[PBE0-D3(BJ)] gaseous LaCl2(SMe): shortest centre–ligand La–Cl bond length = 2.583 Å, longest center-to-ligand La-Cl distance = 2.602 Å, central-atom-to-ligand La-S distance = 2.641 Å, q(La) of the central atom, IAO = 1.12 e, Q_Bader of the central La = 2.04 e
[ωB97X-D3(BJ)] gaseous LaCl3(OH2)⁺, doublet, cation of: aquatrichlorolanthanum: shortest centre–ligand La–Cl bond distance = 2.524 Å, longest La–Cl distance from the central atom to a ligand = 2.690 Å, La–O separation = 2.549 Å, minimum bond angle θ(Cl–La–Cl) = 58 degrees, maximum bond angle θ(Cl-La-Cl) = 120 degrees, smallest chlorine–lanthanum–oxygen angle = 105 degrees
[PBE0-D3(BJ)] gaseous [LaCl3]2: shortest centre–ligand La–Cl bond length = 2.559 Å, longest center-to-ligand La-Cl distance = 2.799 Å, q(La) of the central atom, IAO = 1.12 e, Q_Bader of the central La = 2.10 e, d(M···M), M = central atom = 4.277 Å